Calculated properties

When Zn$_2$SbBF$_4$ (space group No. 19) is calculated with r²SCAN+rVV10 with independent particles and HSE06's gap, where absorption reaches 1 per μm, the photon energy at which absorption reaches 1 per μm is 3.61 eV. We ran r²SCAN+D4 with independent particles and r²SCAN+D4's gap, where absorption reaches 1 per μm on hexagonal GeSb$_2$Te$_4$ (remark: by direct transitions alone, 0.14 eV above the indirect gap) and found that its photon energy at which absorption reaches 1 per μm is 0.55 eV. When SnHfBa$_2$O$_6$ (space group No. 225) is calculated with r²SCAN with independent particles and HSE06's gap, where absorption reaches 1 per μm (remark: 0.38 eV above the gap), the photon energy at which absorption reaches 1 per μm is 6.21 eV. We ran r²SCAN with independent particles and HSE06's gap, where absorption reaches 1 per μm on Ti$_2$Ba$_3$O$_7$ (space group No. 139) (remark: by direct transitions alone, 0.09 eV above the indirect gap) and found that its photon energy at which absorption reaches 1 per μm is 3.48 eV.